KBaCaYTe4 [P2/m] | r2SCAN+rVV10 | density: 4.68 g/cm³ | energy above competing phases: 18 meV/atom | cohesive energy: 4.28 eV/atom
GaOF [Pnma] | optB86b-vdW | density: 5.00 g/cm³ | energy above competing phases: 22 meV/atom
GdMgZn2N16H32Cl8 [P2/m, No. 10] | r2SCAN+rVV10 | density: 2.41 g/cm³ | energy above competing phases: 179 meV/atom | cohesive energy: 3.40 eV/atom
Cu2O [C2/m, No. 12] | r2SCAN+U+rVV10 | density: 6.21 g/cm³ | energy above competing phases: 10 meV/atom; vs measured: Cu2O (phase not stated): density 6 g/cm³ (cubic crystals)
NaLa3GeS3 [I4_132, No. 214] | r2SCAN+rVV10 | density: 4.70 g/cm³ | energy above competing phases: 24 meV/atom | cohesive energy: 5.31 eV/atom
Ag2GeO3 [I4/m, No. 87] | r²SCAN | density: 5.32 g/cm³ | energy above competing phases: 70 meV/atom | cohesive energy: 3.95 eV/atom
Tl2W2O7 [P2_1/c, No. 14] | r2SCAN+U+rVV10 | density: 8.96 g/cm³ | energy above competing phases: -41 meV/atom
La3GeTe2 [Fddd, No. 70] | r2SCAN+rVV10 | density: 6.27 g/cm³ | energy above competing phases: -21 meV/atom | cohesive energy: 5.28 eV/atom | states at Fermi level: 0.37 per eV per atom
Th2HfO6 [Immm, No. 71] | r2SCAN+rVV10 | density: 10.30 g/cm³ | energy above competing phases: 109 meV/atom | cohesive energy: 8.07 eV/atom
Ti4N5 [P-4m2] | r²SCAN | density: 4.42 g/cm³ | energy above competing phases: 93 meV/atom | cohesive energy: 6.42 eV/atom | states at Fermi level: 0.21 per eV per atom
KMgZrF7 [Cmcm, No. 63] | r²SCAN | density: 3.48 g/cm³ | energy above competing phases: 16 meV/atom | cohesive energy: 5.25 eV/atom
Se2O5 [P2_1/c, No. 14] | r2SCAN+rVV10 | density: 3.72 g/cm³ | energy above competing phases: 80 meV/atom | cohesive energy: 3.38 eV/atom
Ba3GaSb3 [Cmce, No. 64] | r2SCAN+rVV10 | density: 5.25 g/cm³ | energy above competing phases: -30 meV/atom | cohesive energy: 3.71 eV/atom; vs measured: Ba3GaSb3 (orthorhombic, Pnma): density 5.28 g/cm³ (calculated from X-ray cell)
CuIrO2 [P6_3/mmc, No. 194] | r2SCAN+U | density: 9.74 g/cm³ | energy above competing phases: 157 meV/atom
CuCo4Pd2Te12 [C2, No. 5] | r2SCAN+rVV10 | density: 7.89 g/cm³ | energy above competing phases: 34 meV/atom | cohesive energy: 3.52 eV/atom | states at Fermi level: 0.33 per eV per atom
AgCu5Ge5BO18 [P1] | r2SCAN+U | density: 3.67 g/cm³
PbO2 [Pnma] | r²SCAN | density: 9.00 g/cm³ | energy above competing phases: 65 meV/atom | cohesive energy: 3.73 eV/atom; vs measured: PbO2 (P42/mnm): cohesive energy 970.7 kJ/mol (298 K); PbO2 (plattnerite, P42/mnm): density 9.64 g/cm³
Ba12Zr9Mo2O36 [Cmmm] | r²SCAN | density: 6.10 g/cm³ | energy above competing phases: 37 meV/atom | cohesive energy: 6.58 eV/atom
Ca9Ni8FeO18 [C2/m, No. 12] | r2SCAN+U | density: 4.83 g/cm³ | energy above competing phases: 64 meV/atom
V2W2O11 [P-1], no spin | r2SCAN+U+rVV10 | density: 5.61 g/cm³
CuInMo2O8 [C2/m, No. 12] | r²SCAN | density: 4.34 g/cm³ | energy above competing phases: 38 meV/atom | cohesive energy: 5.17 eV/atom
CsAlMo2O8 [P-3m1, No. 164] | r2SCAN+rVV10 | density: 3.78 g/cm³ | energy above competing phases: -4 meV/atom | cohesive energy: 5.74 eV/atom
LaCo3Ga4 [P4/mmm, No. 123] | r²SCAN | density: 7.51 g/cm³ | energy above competing phases: 189 meV/atom | cohesive energy: 3.90 eV/atom | states at Fermi level: 0.52 per eV per atom
MgBeC [P4/nmm, No. 129] | r2SCAN+rVV10 | density: 2.78 g/cm³ | energy above competing phases: 169 meV/atom | cohesive energy: 4.45 eV/atom